Calculated properties

When Zn$_{4}$Sb$_{2}$S (P4/mmm, No. 123) is calculated with LDA (remark: doubtful), the mean density of states in a window of roughly ±0.2 eV centred on E$_{F}$ is 0.279 states/eV per atom.